{"formula": "Mn6FeCo5", "sg": "Immm", "xc": "PET-OMat-S (machine-learned potential)", "bulk modulus [GPa]": 153}
{"formula": "LaRu2Sb2", "sg": "I4/mmm", "xc": "DFT (PBEsol)", "bulk modulus [GPa]": 122}
{"formula": "Pd₄NiCo₅Fe₂", "sg": "Cm", "xc": "PET-OMat-S (machine-learned potential)", "bulk modulus [GPa]": 143}
{"formula": "FePd3Ni2", "sg": "P2/m", "xc": "SevenNet-l3i5 (machine-learned potential)", "bulk modulus [GPa]": 169}
{"formula": "NiK₂Cl₅", "sg": "I4mm", "xc": "r2SCAN meta-GGA", "bulk modulus [GPa]": 16}
{"formula": "TiHfMg₂P₃N", "sg": "C2/m", "xc": "MACE-MPA-0 (machine-learned potential)", "bulk modulus [GPa]": 95}
{"formula": "NiTa", "sg": "P4/nmm", "xc": "HSE06 hybrid DFT", "bulk modulus [GPa]": 230}
{"formula": "PtNiSr₆", "sg": "P312", "xc": "SevenNet-l3i5 (machine-learned potential)", "bulk modulus [GPa]": 15}
{"formula": "Ba4Hg2AsP3", "sg": "Cm", "xc": "MACE-MPA-0 (machine-learned potential)", "bulk modulus [GPa]": 37}
{"formula": "PdAuSn", "sg": "I4mm", "xc": "DFT (PBEsol)", "bulk modulus [GPa]": 134}
{"formula": "W₂Nb", "sg": "P2₁/m", "xc": "PET-OMAD-S (machine-learned potential)", "bulk modulus [GPa]": 242}
{"formula": "NiPt₂Co", "sg": "Pmm2", "xc": "PET-OMat-S (machine-learned potential)", "bulk modulus [GPa]": 199}